DFT results

Q: What does MS2 give for B4 Fe1 Ni2 Os1 (Pm) (remark: doubtful: it includes the strain energy of another functional's geometry)?
A: The excess enthalpy over a mechanical mixture of Pm OsFe₃B₄ and Pm OsNi₃B₄ is 16.64 meV atom⁻¹.